Within RPBE on rescaled rev-vdW-DF2 geometries, the TiN(100) surface with one Ti atom 2.2 Å below it replaced by Nb (remark: the same calculation in rev-vdW-DF2 missed its lab check on pure metals; run without spin, though it may be magnetic) is found to have a substitutional energy of Nb at the Ti site (μ_Nb and μ_Ti from the pure solids) of 1.41 eV.